## ordered ZrI₁.₂₅Br₀.₇₅ (Pm, monoclinic), nonmagnetic calculation
HSEsol results
formation energy: -1.22 eV atom⁻¹

## Hg3O (P42/ncm)
r2SCAN+rVV10 results
formation energy: -0.15 eV atom⁻¹

## NdThGeP (I41md)
DFT-PBEsol results
formation energy: -1.17 eV atom⁻¹

## LiPtIn₂ (Cmcm, orthorhombic)
DFT (r2SCAN) results
formation energy: -0.55 eV atom⁻¹

## B19 AuCd (Pmma)
DFT (r2SCAN) results
formation energy: -0.21 eV atom⁻¹
expt.: AuCd (phase not stated): formation enthalpy -9.28 kcal/mol (298.15 K)

## KAuSe (Cmcm, orthorhombic)
DFT (r2SCAN) results
formation energy: -0.85 eV atom⁻¹

## Cu₂ZnS₂ (I4̄2d, tetragonal)
r2SCAN+rVV10 results
formation energy: -0.39 eV atom⁻¹

## Sr₂ZnN₂ (I4/mmm, tetragonal)
DFT (r2SCAN) results
formation energy: -0.72 eV atom⁻¹

## CsBiCoO₄ (P6₃, hexagonal)
r2SCAN+U results
formation energy: -1.19 eV atom⁻¹

## Al3HTe4 (Cm), no spin
hybrid DFT (HSE06) results
formation energy: -0.47 eV atom⁻¹

## Ba₂PdTeO₆ (Fm3̄m, cubic)
DFT-PBE results
formation energy: -1.66 eV atom⁻¹

## Tl₂WO₂F₄ (C2, monoclinic)
r2SCAN+rVV10 results
formation energy: -2.38 eV atom⁻¹

## Sr₃PF₃ (Pm3̄m, cubic)
r2SCAN+rVV10 results
formation energy: -2.83 eV atom⁻¹

## K₂Ti₂O₅ (potassium dititanate) (C2/m, monoclinic)
hybrid DFT (HSE06) results
formation energy: -2.79 eV atom⁻¹

## Tl₄TeO₅ (P4₁, tetragonal)
r2SCAN+rVV10 results
formation energy: -0.99 eV atom⁻¹

## Y₇Te₈Br₅ (Cm, monoclinic)
r2SCAN+rVV10 results
formation energy: -1.77 eV atom⁻¹

## TiMoB₄ (P6/mmm, hexagonal)
DFT (r2SCAN) results
formation energy: -0.71 eV atom⁻¹

## CoFeF₆ (P2₁/c, monoclinic)
hybrid DFT (HSE06) results
formation energy: -2.47 eV atom⁻¹

## KOs2O6 (I4122)
r2SCAN+rVV10 results
formation energy: -1.33 eV atom⁻¹

## KMoCl4 (R3)
DFT (r2SCAN) results
formation energy: -1.57 eV atom⁻¹

## BiCdSe₂Br (Pnma, orthorhombic)
r2SCAN+rVV10 results
formation energy: -0.69 eV atom⁻¹

## KBeF₃ (potassium trifluoroberyllate) (P2₁, monoclinic)
r2SCAN+rVV10 results
formation energy: -3.40 eV atom⁻¹

## La₂O₂Br (I4/mmm, tetragonal)
r2SCAN+D3 results
formation energy: -3.18 eV atom⁻¹

## TbCo₄B₄ (P4₂/nmc, tetragonal)
DFT-PBE results
formation energy: -0.50 eV atom⁻¹

## MgFe2F6 (P1)
r2SCAN+U results
formation energy: -2.96 eV atom⁻¹

## ordered Na₀.₅Li₀.₅LaS₂ (R3̄m, rhombohedral)
r2SCAN+rVV10 results
formation energy: -2.11 eV atom⁻¹

## FeAsSe (P2/m, monoclinic)
DFT (r2SCAN) results
formation energy: -0.19 eV atom⁻¹

## w-BN (P63mc)
vdW-DF-cx results
formation energy: -1.34 eV atom⁻¹
expt.: formation enthalpy -262 kJ/mol (w-BN (wurtzitic), 298 K, derived from measured w-BN to h-BN transformation enthalpy, differential scanning calorimetry)

## Ac₂MgTiO₆ (C2/m, monoclinic)
DFT (r2SCAN) results
formation energy: -3.57 eV atom⁻¹

## NiVF₈ (P1̄, triclinic)
r2SCAN+U results
formation energy: -2.40 eV atom⁻¹

## Ta₄Co₃ (I4̄3d, cubic)
DFT-PBE results
formation energy: 0.10 eV atom⁻¹

## V₂BAs (P6₃/mmc, hexagonal)
DFT-PBE results
formation energy: -0.52 eV atom⁻¹